| crystal | symmetry | theory | shear modulus μ [GPa] | modulus of elasticity [GPa] |
|---|---|---|---|---|
| CaV4O11 | C2/m | r2SCAN meta-GGA | 32 | 82 |
| Se2S | C2 | r2SCAN meta-GGA | 7 | 17 |
| Hg2CdZnTe4 | I-42m | r2SCAN+rVV10 | 16 | 42 |
| BaSr2CaSnSeS4 | P1 | r2SCAN+rVV10 | 27 | 68 |